[optB88-vdW on rev-vdW-DF2 geometries] bare (10-10) surface of GaN, ordered monolayer of the carboxylic acid C7H5F9O2 (R-COOH → RCOO* + H*, R = 1H,1H,2H,2H-perfluorohexyl, H* on a surface anion), molecular coverage 3.04 nm⁻², 1 per periodic cell (remark: this kind of calculation missed its lab check; such changes were mostly too negative): change in work function on coating (the step in the vacuum level, with no band bending) = 0.06 eV
[BEEF-vdW on rev-vdW-DF2 geometries] adsorbate-free monoclinic ZrO2(-111) surface, ordered monolayer of the alcohol C4H10O (R-OH → RO* + H*, R = butyl, H* on a surface anion), molecular coverage 2.25 nm⁻², 1 per periodic cell (remark: this kind of calculation missed its lab check; such changes were mostly too negative): change in work function on coating (the step in the vacuum level, with no band bending) = -0.72 eV